DFT results

orthorhombic Y2IrNi (space group Amm2, No. 38), (010) surface, d_slab = 11.6 Å
functional: HSE06 hybrid DFT
theoretical band gap: 0.00 eV

trigonal Fe5Sn (space group P-3m1, No. 164), neutral Sn antisite on the Fe site (SnFe) (next to 12 Fe and 2 Sn), supercell of 36 atoms, under tin-rich conditions
functional: r2SCAN meta-GGA
remark: doubtful: it includes the strain energy of another functional's geometry
E_f: 2.08 eV

MgBeZn2Te4 (space group P3m1), Sb substituting for Zn (site 1 of 2), 1 in 8
functional: r2SCAN meta-GGA
total magnetic moment per cell: 1 μ_B
maximum local spin moment: 0.369 μ_B

AlBiS2 (space group R-3m), (11-20) surface, 5.2 Å film
functional: rev-vdW-DF2
D(E) averaged from about 0.2 eV below to about 0.2 eV above E_F: 0.060 states/eV per atom

orthorhombic BaRu2Ge2 (space group Fddd, No. 70), (100) surface, d_slab = 11.0 Å
functional: r2SCAN meta-GGA
workfunction: 3.72 eV

Ba2CdSb2 (space group Cmc21), (100) surface, 9.7 Å film
functional: HSEsol
theoretical smallest valence-to-conduction band gap at the same k-point: 1.068 eV

orthorhombic Si4C3Ge (space group Pmc21, No. 26), (010) surface, d_slab = 11.3 Å
functional: EV93
EA: 4.21 eV

tetragonal Ca3SnSe4 (space group P4/mmm, No. 123), (110) surface, d_slab = 14.7 Å
functional: HSE03
EA: 2.97 eV

orthorhombic Ti2ZnO (space group Cmcm, No. 63), (001) surface, d_slab = 4.1 Å
functional: PBEsol+DMFT
theoretical band gap: 0.00 eV

CdZn2Te3 (space group Imm2)
functional: bond-order (force field)
isotropic shear modulus μ (Hill approximation): 21.08 GPa
polycrystalline Young's modulus (Hill): 55.30 GPa
Poisson's ratio (Voigt–Reuss–Hill average): 0.311
longitudinal wave speed c_L in a polycrystal: 3.616 km s⁻¹
polycrystalline shear wave velocity: 1.892 km s⁻¹
Debye characteristic temperature from elastic data: 204.1 K

Ag5F3Br2 (space group C2/m), (100) surface, 15.4 Å film
functional: GGA-PBEsol
mean nearest-neighbour (NN) spacing: 2.465 angstrom
height difference between the highest and lowest nuclei in the film: 13.80 angstrom
minimum nearest-neighbour distance: 2.254 angstrom

wurtzite InP (space group P63mc), Li substituting for In, 1 in 18
functional: r2SCAN meta-GGA
remark: doubtful
substitutional energy: 1.71 eV

BaGa3, (10-11) film, about 7 Å thick, with Sn for the outermost Ga
functional: SOGGA
workfunction: 3.48 eV

orthorhombic YNbN2 (space group Pnma, No. 62), (010) surface, d_slab = 4.9 Å
functional: DFT-LDA
theoretical band gap: 0.00 eV

monoclinic YSc3Al2N6 (space group C2/m, No. 12), neutral Al antisite on the Sc site (AlSc) (site 2 of 2), simulation box of 36 atoms
functional: HISS
theoretical maximum bandgap in the neighbourhood of the Fermi energy: 2.173 eV
theoretical gap between the highest occupied and lowest unoccupied levels: 2.173 eV

cubic AuSnSb (space group F-43m, No. 216), neutral Sn antisite on the Au site (SnAu), 24 atoms per supercell, pure elements as reference
functional: r2SCAN+D3(BJ)
E_f: 0.95 eV